* K$_{14}$In$_4$O$_{13}$ (P2$_1$/c): r2SCAN electron density of states mass 0.43 m_e, effective density of conduction states at 300 K 7.1e+18 per cm³, distance to the next conduction band 0.00 eV, hole mass 25 m_e, hole density of states mass 18 m_e, effective density of valence states at 300 K 1.9e+21 per cm³